Computed values

Formula; Space group; Theory; Remark; Result; experiment
orthorhombic lithium nickel fluoride Li2NiF4; Imma, No. 74; r2SCAN+U; without scattering by spins; "lattice thermal conductivity along a at 300 K by the Boltzmann equation in r2SCAN+U 5.13 W/(m K); lattice thermal conductivity along b at 300 K by the Boltzmann equation in r2SCAN+U 9.74 W/(m K); lattice thermal conductivity along c at 300 K by the Boltzmann equation in r2SCAN+U 5.68 W/(m K); lattice thermal conductivity in its best direction at 300 K by the Boltzmann equation in r2SCAN+U 9.74 W/(m K); mean lattice thermal conductivity with one isotope of each element at 300 K by the Boltzmann equation in r2SCAN+U 6.90 W/(m K)"; -
orthorhombic Ni-Pd-Al compound NiPd4Al; Cmmm, No. 65; r²SCAN; -; formation energy -0.44 eV/atom; -
CdSnP2 chalcopyrite; -; Boltzmann equation in r2SCAN; -; "share of the lattice thermal conductivity that is tunnelling between modes at 300 K by the Boltzmann equation in r2SCAN 0.60 %; ratio of the best direction's lattice thermal conductivity to the worst's at 300 K by the Boltzmann equation in r2SCAN 1.04; lattice thermal conductivity in its worst direction at 300 K by the Boltzmann equation in r2SCAN 16.93 W/(m K); mean width of the phonons, as a share of their frequency, at 300 K by the Boltzmann equation in r2SCAN 0.48 %; mean lattice thermal conductivity in r2SCAN at 300 K 17.17 W/(m K)"; thermal conductivity = 14 W/(m K) (chalcopyrite, 300 K)
Y3RuCu2; P-3m1; r²SCAN; -; formation energy -0.28 eV/atom; -